Calculated properties

HSE06 gives a (010)-oriented surface of Pt2GeBi (Pbcm) (slab thickness = 7.3 Å) a density of states within about 0.2 eV of the Fermi energy of 0.258 states/eV per atom.
HSE06+D3(BJ) gives NiSeS (R-3m) a density of states within about 0.2 eV of the Fermi energy of 0.364 states/eV per atom.
HISS predicts that a thin (110)-oriented layer of Ni4Pd (t_film ≈ 9 Å, surface ∥ parent {100}_cubic, outermost Pd → Fe) (remark: doubtful: the run may have ended in a false, metastable or unconverged electronic or spin state) has a density of states within about 0.2 eV of the Fermi energy of 0.211 states/eV per atom, a spin polarization near EF of -0.63 % and a max. atomic spin moment ms of 3.572 Bohr magnetons.
r²SCAN gives a (11-20)-oriented surface of Pt2YMgSi2 (P-3m1) (slab thickness = 8.4 Å) a density of states within about 0.2 eV of the Fermi energy of 0.529 states/eV per atom.
HISS gives ZnRh4Hf5 (P4/mmm) a density of states within about 0.2 eV of the Fermi energy of 0.504 states/eV per atom.
PBEsol predicts that a (10-10)-oriented surface of Al3Ru6NbTi2 (P-3m1) (slab thickness = 7.4 Å) has a density of states within about 0.2 eV of the Fermi energy of 0.745 states/eV per atom.
BEEF-vdW predicts that a (010)-oriented surface of Ni4Ru (Immm) (slab thickness = 3.5 Å) has a density of states within about 0.2 eV of the Fermi energy of 1.692 states/eV per atom, a spin polarization near EF of -38.86 % and a max. atomic spin moment ms of 0.608 Bohr magnetons.
r²SCAN gives a (100)-oriented surface of CoHf2Ge2 (P4/mbm) (slab thickness = 6.2 Å) a density of states within about 0.2 eV of the Fermi energy of 1.025 states/eV per atom.
HSE12s gives α-VIr (Cmmm) a density of states within about 0.2 eV of the Fermi energy of 0.143 states/eV per atom.
HSE06 predicts that a thin (110)-oriented layer of PdPt3Hf2 (t ≈ 7 Å, outermost Pd atoms replaced with Ni) has a density of states within about 0.2 eV of the Fermi energy of 0.280 states/eV per atom.
r²SCAN gives FeIr4Zn (P4/mmm) (remark: not the ground state) a density of states within about 0.2 eV of the Fermi energy of 0.885 states/eV per atom, a spin polarization near EF of -2.77 % and a max. atomic spin moment ms of 3.132 Bohr magnetons.
r2SCAN+D3(BJ) predicts that a (0001)-oriented surface of Rh3Ta (P63/mmc) (slab thickness = 6.6 Å) has a density of states within about 0.2 eV of the Fermi energy of 1.036 states/eV per atom.
r2SCAN-L predicts that RuTi2 (Cmcm) has a density of states within about 0.2 eV of the Fermi energy of 0.786 states/eV per atom.
PBEsol gives the (101) surface of La4YSn3 (I4/mcm) (13.9 Å film) a density of states within about 0.2 eV of the Fermi energy of 1.171 states/eV per atom.
r²SCAN predicts that a (101)-oriented surface of AlMn (P4/mmm) (slab thickness = 8.5 Å) has a density of states within about 0.2 eV of the Fermi energy of 0.553 states/eV per atom, a spin polarization near EF of -37.66 % and a max. atomic spin moment ms of 3.341 Bohr magnetons.
r²SCAN predicts that a thin (100)-oriented layer of AgBa2 (≈12-Å-thick layer) has a density of states within about 0.2 eV of the Fermi energy of 0.901 states/eV per atom.
r²SCAN predicts that a (11-20)-oriented surface of GaRhCaSr (R3m) (slab thickness = 4.3 Å) (remark: doubtful) has a density of states within about 0.2 eV of the Fermi energy of 0.613 states/eV per atom.
LDA predicts that a (110)-oriented surface of CdCoMnSi (P4mm) (slab thickness = 3.9 Å) has a density of states within about 0.2 eV of the Fermi energy of 1.206 states/eV per atom, a spin polarization near EF of -41.71 % and a max. atomic spin moment ms of 2.993 Bohr magnetons.
optB88-vdW gives the (11-20) surface of Ti2GaC (R3m) (7.6 Å film) a density of states within about 0.2 eV of the Fermi energy of 0.849 states/eV per atom.
r2SCAN+rVV10 gives CsCl-type AgSc a density of states within about 0.2 eV of the Fermi energy of 0.707 states/eV per atom and a Fermi velocity averaged over the Fermi surface of 5.296 10⁵ m/s.
PBEsol gives a thin (110)-oriented layer of ordered PdIn0.5Al0.5 (t ≈ 9 Å, outermost Al atoms replaced with Hf) a density of states within about 0.2 eV of the Fermi energy of 0.592 states/eV per atom.
HISS predicts that YSc4Pd5 (P4/mmm) has a density of states within about 0.2 eV of the Fermi energy of 0.412 states/eV per atom.
WC gives a (100) film of LaAu2ZnAl (about 8 Å thick, with Ge for the outermost Al) a density of states within about 0.2 eV of the Fermi energy of 0.572 states/eV per atom.
HSE06 gives a (100)-oriented surface of Cu2ErSi2 (I4/mmm) (slab thickness = 5.9 Å) (remark: doubtful) a density of states within about 0.2 eV of the Fermi energy of 0.351 states/eV per atom.
r²SCAN gives a (001)-oriented surface of CuZr8 (I4/mmm) (slab thickness = 6.3 Å) a density of states within about 0.2 eV of the Fermi energy of 1.267 states/eV per atom.
r2SCAN+rVV10 gives full-Heusler SnPd2Mn a density of states within about 0.2 eV of the Fermi energy of 0.373 states/eV per atom, a Fermi velocity averaged over the Fermi surface of 8.411 10⁵ m/s, a spin polarization near EF of -9.72 % and a max. atomic spin moment ms of 4.269 Bohr magnetons. As measured, it has an ordered moment of 4.2 μB (for Mn).
LDA predicts that MgCa4 (I4/m) has a density of states within about 0.2 eV of the Fermi energy of 1.206 states/eV per atom.
PBEsol predicts that AgScY2 (P4/mmm) has a density of states within about 0.2 eV of the Fermi energy of 1.456 states/eV per atom, a Fermi velocity averaged over the Fermi surface of 2.321 10⁵ m/s, a VRH shear modulus G of 23.26 GPa, a polycrystalline Young's modulus (Hill) of 61.37 GPa, a c11 of 94.45 GPa and a c12 of 28.29 GPa.
WC predicts that InZr4C2S (P-6m2) has a density of states within about 0.2 eV of the Fermi energy of 0.246 states/eV per atom.
PBEsol gives a (010) film of BaSr2FeO5 (about 12 Å thick (on the ordered crystal's own axes), with Se for the outermost O) (remark: doubtful) a density of states within about 0.2 eV of the Fermi energy of 0.361 states/eV per atom and a spin polarization near EF of -45.75 %.
r2SCAN+D3(BJ)-ATM+SOC gives a (010)-oriented surface of TaTi5N6 (C2/m) (slab thickness = 9.0 Å) a density of states within about 0.2 eV of the Fermi energy of 0.384 states/eV per atom.
optB88-vdW gives a (11-20)-oriented surface of In2ZnIr (P63/mmc) (slab thickness = 11.1 Å) a density of states within about 0.2 eV of the Fermi energy of 0.405 states/eV per atom.